r²SCAN predicts that cubic PtV3N (No. 221) has a fractional change in magnetic moment per fractional change in volume of 2.64 and a B of 226 GPa.

HSE gives monoclinic CoNi2Na3O6 (No. 12) a calculated minimum direct energy gap of 1.29 eV.

r²SCAN predicts that tetragonal Mg2LaGeSi (No. 107) has an EFG tensor eigenvalue Vzz for Si of 4.06 ×10²¹ V/m² and a (Vxx − Vyy)/Vzz at the Si site of 0.00.

r²SCAN predicts that orthorhombic Cu2GeSe2S (No. 36) has a K0 of 71 GPa.

r2SCAN+U predicts that rhombohedral Fe4CoZnO8 (No. 160) has an E_hull of 24 meV per atom and a crystal density of 5.27 g/cm3.

HSE predicts that La2P4O13 (C2221) has a calculated minimum direct energy gap of 7.39 eV and a calculated fundamental gap including spin–orbit effects of 7.35 eV.

r²SCAN predicts that orthorhombic SnMgCaO4 (No. 74) has a formation energy of -2.57 eV per atom.

r²SCAN gives monoclinic CuSr2Ge2 (No. 12) a real part of the dielectric function at 633 nm of 7.0 and an imaginary permittivity ε″ at 633 nm of 12.

HSE gives CdAs2 (P21/c) a calculated band gap of 0.64 eV. Measurements on CdAs2 (I4122) find a band gap of 1.0 eV (298 K).

r2SCAN + SOC gives C14H8Cu2N6O (C2/c) a spin-splitting energy ΔE (VB) of 0.00 meV, a linear spin-splitting coefficient for holes of 0.00 eV Å, a CB spin splitting of 0.00 meV and a SOC-induced spin-splitting parameter α (conduction band) of 0.00 eV Å.

r2SCAN+U gives orthorhombic FeBO3 (iron borate) (No. 62) an E(VB) − E(VB−1) in the spin channel of the valence-band maximum of 0.00 eV.

r²SCAN predicts that LaMg6In6 (Immm) has a formation energy of -0.26 eV per atom.

r2SCAN+rVV10 gives TlHCl4 (C2/c) a Cl 3p-band center vs. VBM (occupied states) of -1.14 eV.

r²SCAN gives La4YMg3 (P4/mmm) a K0 of 33 GPa.

r²SCAN gives tetragonal NiCo3La2As4 (No. 115) a K0 of 126 GPa.

r²SCAN gives orthorhombic Zn4Sr3Ge4 (No. 71) an average net Bader charge per Sr atom of 1.33 e, an average net Bader charge per Zn atom of 0.05 e and an average net Bader charge per Ge atom of -1.04 e.

r²SCAN predicts that tetragonal SnPdMg6 (No. 123) has a worst-axis ρ0λ of 14.8 ×10⁻¹⁶ Ω m².

r2SCAN+rVV10 gives cubic Cs3SbS3 (No. 198) a S quadrupolar coupling constant CQ (absolute value) of 24.8 MHz and a highest S NQR frequency of 12.4 MHz.

r²SCAN gives monoclinic Zn2IrLa8 (No. 12) a La 5d PDOS at EF (states/eV/La atom) of 0.87, a La 4f PDOS at EF (states/eV/La atom) of 0.099, an Ir 5d PDOS at EF (states/eV/Ir atom) of 0.26 and a Zn 3d PDOS at EF (states/eV/Zn atom) of 0.017.

r²SCAN gives orthorhombic AlFe2Hf2 (No. 65) a DOS at the Fermi level of 0.57 per eV per atom.

HSE predicts that NbS2F2 (P-1) has a calculated minimum direct energy gap of 2.71 eV and a calculated fundamental gap including spin–orbit effects of 2.63 eV.

r²SCAN predicts that triclinic AgPH2S4 (No. 1) has an EFG tensor eigenvalue Vzz for Ag of -4.14 ×10²¹ V/m², a (Vxx − Vyy)/Vzz at the Ag site of 0.67, an EFG tensor eigenvalue Vzz for P of -5.08 ×10²¹ V/m² and a (Vxx − Vyy)/Vzz at the P site of 0.66.

r²SCAN gives trigonal Na3SrB2O6 (No. 164) a reflectivity (450 nm) of 4 %, a reflectivity (550 nm) of 2 %, a reflectivity (633 nm) of 6 % and a reflectivity (650 nm) of 8 %.

r²SCAN gives monoclinic Zn2NiY8 (No. 12) a second-order elastic constant C46 of 3.8 GPa.